* gas-phase reaction Hf(CH2SiMe3)Cl3 → HfCl3 + CH2SiMe3: PBE0-D3(BJ) Hf-C bond distance to the departing ligand in the reactant complex 2.142 angstrom, total Mayer-Wiberg bond order to the leaving ligand 0.94, relaxed force constant of the cleaved bond, before cleavage 224 N/m, Bader charge of the leaving ligand in the reactant -0.47 e, electronic dissociation energy to frozen fragments 398 kJ/mol
* monoclinic ZrO<sub>2</sub>, space group P21/c, with Y on 6.25% and Ta on 6.25% of cation sites, lattice-matched to the polar phase's (001) plane under +2% biaxial strain, own minimum-energy orientation, cation disorder from a single Zr<sub>28</sub>Y<sub>2</sub>Ta<sub>2</sub>O<sub>64</sub> SQS: r2SCAN (remark: not checked against measurements) calculated E<sub>gap</sub> (counting any defect levels) 4.1 eV
* MgO (Fm-3m), Ag migration by the interstitial mechanism, path: the lowest for long-range travel, charge +1: HSE06 (remark: not checked against measurements) E<sub>mig</sub> 0.11 eV
* CuSb<sub>3</sub>Zr<sub>5</sub> (#193), r2SCAN-optimized geometry: r2SCAN + SOC + Boltzmann transport with a constant relaxation time (remark: the same calculation in r2SCAN missed its lab check on Hall coefficients for a constant mean free path; so anisotropic that a polycrystal's value can lie far from the mean) ordinary R<sub>H</sub> at 295 K (H ∥ a, low-field limit, negative if electron-like) 4.60 ×10⁻¹⁰ m³/C, weak-field ordinary Hall constant at 295 K for a c-axis field (positive if hole-like) -14.2 ×10⁻¹⁰ m³/C, direction-averaged initial slope dρ_H/dB of the ordinary Hall resistivity at 295 K (negative if electron-like) -1.66 ×10⁻¹⁰ m³/C
* 2×1 reconstruction of the clean Si(001) surface, reaction AsH3(g) → AsH2* + H* (dissociative adsorption; AsH2 goes to the Ga atom and H to the Si atom) at the two atoms of one dimer (bare Si and bare Ga), surface supercell of 2.36 nm²: r2SCAN+rVV10 (remark: this method missed its lab check on barriers; a lower path may exist) transition-state energy relative to the separated reactants 0.03 eV, barrier for the reverse reaction 1.76 eV
* wurtzite OZn, interstitial titanium: DD-RSH-CAM (remark: this charge state isn't settled) shortest Ti–O separation, defect charge +4 1.79 angstrom, shortest Ti–O separation, defect charge +3 1.86 angstrom
* Pt(CH<sub>3</sub>)* + H* -> Pt* + CH<sub>4</sub>* on platinum(111): RPBE//rev-vdW-DF2 (remark: the saddle is only one stage's, and another may be higher; DFT didn't follow the whole path) barrier height from the separately adsorbed reactants 0.35 eV
* Ru5Si3 (Pbam), r2SCAN structure, axes c < a < b: HSE06 + Boltzmann transport with a constant mean free path (remark: the same calculation in r2SCAN missed its lab check; the mean Hall coefficient's sign depends on the scattering that is assumed; so anisotropic that a polycrystal's value can lie far from the mean) ordinary R<sub>H</sub> at 295 K (H ∥ a, low-field limit, negative if electron-like) 1.28 ×10⁻¹⁰ m³/C, ordinary Hall coefficient R<sub>0</sub> at 295 K in a weak field parallel to b (negative for electron-like carriers) -0.109 ×10⁻¹⁰ m³/C, weak-field ordinary Hall constant at 295 K for a c-axis field (positive if hole-like) -3.58 ×10⁻¹⁰ m³/C, direction-averaged initial slope dρ_H/dB of the ordinary Hall resistivity at 295 K (negative if electron-like) -0.803 ×10⁻¹⁰ m³/C
* short-circuited TiN(111)/Hf<sub>0.5</sub>Zr<sub>0.5</sub>O<sub>2</sub>(001)/TiN(111) capacitor with a polar Pca2_1 film and Ti-terminated electrodes, 8 cation planes thick, ordered alloy, rock-salt TiN strained to fit the film, abrupt single-domain model, polarization counted from cubic fluorite, with 1 O added for each outermost cation at its top interface: spin-polarized r2SCAN+rVV10 on geometries relaxed without spin (remark: not checked against measurements) energy asymmetry between the polar states, E(P<sub>up</sub>) − E(P<sub>down</sub>) -0.15 J m⁻²
* Al adatom on Al/Nb-terminated D022 Al3Nb(112), unreconstructed: PBEsol + transition-state theory with r2SCAN vibrations (remark: the same calculation in r2SCAN missed its lab check on pure metals' adatoms; uses lower magnetic states in which it wasn't relaxed) log10 of the single-defect diffusivity in the [11-1] direction in cm² s⁻¹ at 300 °C -4.2, log₁₀ δD (surface mass transport, cm³/s, 100 °C, along [11-1], stoichiometric) -23.2, log₁₀ δD (surface mass transport, cm³/s, 300 °C, along [11-1], stoichiometric) -18.5, log₁₀ δD (surface mass transport, cm³/s, 400 °C, along [11-1], stoichiometric) -17.2
* interstitial Cl in amorphous In-Ga-Zn oxide (In:Ga:Zn = 10:1:1), at a site where it rests at charge -1 as a chloride ion, with Cl bonded to In at 2.49 Å, In at 2.54 Å, Fermi level at the conduction band minimum, against ½Cl2: DD-PBE0 (remark: a learned potential made the glass; not checked against measurements; one site in one model) defect formation energy E^f[X^q] for q = -1 -1.00 eV
* pristine Cu(111), reaction [C4H9O3P]H* + RuO4 → [C4H9O3P]RuO3(OH)* at a full inhibitor layer of butylphosphonic acid (bound by BuPO3H2 → PC4H10O3* + ½ H2; 5.4 per nm²), less one molecule per cell,, A = 1.48 nm², P = 10 Pa: transition-state theory on optB88-vdW//r2SCAN+rVV10 (remark: not checked against measurements; from a constrained structure, not a true saddle; its electronic state is in doubt; the rate leaves out the wait in a deeper state, so may be far too fast; the reference layer relaxed to a lower form; the top may be a constrained point on the way into the layer; with estimated vibrations) log10(k_−1/s⁻¹) for the reverse step at 250 °C -0.3, log10 of the reaction probability per surface collision at 250 °C -4.7